Computed values

Q: What does DFT-r2SCAN give for ZnCrN2 (space group I-42d)?
A: The maximum ρλ over the transport axes is 181 ×10⁻¹⁶ Ω m² and the degree of spin polarization of the current is 100 %.

Q: What does r2SCAN+rVV10 give for AgPd<sub>3</sub>Cl<sub>8</sub> (space group C2/m, #12)?
A: The shortest Pd–Cl bond length is 2.30 Å and the shortest Ag–Cl bond length is 2.44 Å.